Simulation summary

Calculations on the reaction Ru(dmbd)(CO)3* → Ru(dmbd)(CO)2* + CO* on Ru(10-15) (dmbd: 2,3-dimethylbutadiene) with harmonic transition-state theory on rev-vdW-DF2 (remark: this method missed its lab check on barriers; it probably has a faster way to split) yield a log10 of the forward rate constant in s⁻¹ (200 °C) of 9.9, a log10 of the forward rate constant in s⁻¹ (300 °C) of 10.5, a log10 of the forward rate constant in s⁻¹ (400 °C) of 10.9 and a log10 of the reaction probability per collision from the gas (300 °C) of 0.0.

Calculations on the O-transfer step from adsorbed MoO2Cl2 to the Mo(321) surface, MoO2Cl2* → MoOCl2* + O* with harmonic transition-state theory on r²SCAN+rVV10//rev-vdW-DF2 (remark: the same calculation in rev-vdW-DF2 missed its lab check on barriers; it probably has a faster way to split) yield a log10 of the forward rate constant in s⁻¹ (200 °C) of 10.6, a log10 of the forward rate constant in s⁻¹ (300 °C) of 11.1, a log10 of the forward rate constant in s⁻¹ (400 °C) of 11.4, a log10 of the backward rate constant in s⁻¹ (300 °C, per site at unit coverages) of 7.1 and a log10 of the reaction probability per collision from the gas (300 °C) of 0.0.